We ran DFT (LDA) on Rh5Cd2SiB2 (space group P4/mbm) and found that its magnetization M is 0.00 μ_B/atom. We ran r²SCANh on Cu2HgSnSe3S (space group Cm) and found that its magnetization M is 0.00 μ_B/atom.